compound, system, theory, remark, result
substitutional N on the Si site with added H near the Si4O5N2/Si(001) interface, 2.1 Å on the silicon side of interface no. 1, HISS, one site in one model; a metastable level in HSE06; the passivant doesn't stay bonded at the defect; includes a wider rearrangement of the stack; its depth differs with its charge; the same calculation in HSE06 missed its lab check, energy of the +2/+1 charge transition level above the valence-band maximum of silicon 0.48 eV
B_Si–H complex near the SiO2/Si(001) interface (model 2), 2.8 Å on the silicon side of interface no. 1, HSE, one site in one model; this method missed its lab check, energy of the 0/-1 charge transition level above the valence-band maximum of silicon 0.98 eV
interstitial O near the interface of HfO2/SiO2 on Si(001), "0.1 Å into the amorphous SiO2 from interface 2, the first interface of SiO2 with HfO2, bonded to 1 Hf + 1 O + 1 Si at charge 0, bonded to 1 Hf + 1 Si at charge -2", HISS, one site in one model; one charge is only metastable; its depth differs with its charge; the same calculation in HSE06 missed its lab check, energy of the 0/-1 charge transition level above the valence-band maximum of silicon -0.33 eV
Si monovacancy near the interface between Si2N2O and Si(001), "0.9 Å into the Si from interface 2, at a site bonded to 1 N + 1 O + 2 Si", HISS, one site in one model; a broken-symmetry spin state; the same calculation in HSE06 missed its lab check, energy of the +1/0 charge transition level above the valence-band maximum of silicon 0.29 eV